Calculated properties

crystal	case	theory	remark	perpendicular height of fluorine measured from the outermost atoms of the clean surface [Å]	shortest F–Al distance [Å]	r(F···F) to the closest other F in the layer [Å]	net Bader charge of F [e]
atomic F on the Al/Sc-terminated Al3Sc(111) surface	the most weakly bound atom of an adsorbed layer of 10.3 F atoms/nm² (9 per cell), with the others left on the surface, most stable site	rev-vdW-DF2	metastable, as a structure with a displaced host atom lies lower	0.65	1.92	2.53	-0.96